Simulation summary

compound & case & functional & remark & Cl 2p3/2 binding energy shift relative to Cl bonded to Si in gas-phase SiCl$_{4}$ [eV] & Cl 2p3/2 binding-energy shift excluding final-state relaxation, relative to Cl bound to Si in gaseous SiCl$_{4}$ [eV] & Cl 2p3/2 core-level shift minus its initial-state part, relative to Cl bonded to Si in gas-phase SiCl$_{4}$ [eV] \\
\hline
fluorinated monoclinic HfO2(001), with 7.6 bridging F per nm² & Cl atom (in Cl3Si; bonded to Si; one of 2 alike) of reacted SiCl4 (split into Cl3Si (on Hf and O) and Cl (on Hf)), coverage 0.95 per nm² & r2SCAN ΔSCF on r2SCAN+rVV10 geometries & not checked against measurements; one of several forms of this termination; the surface is metastable, as it has a lower form; other products may be lower & -1.10 & -0.06 & -1.04 \\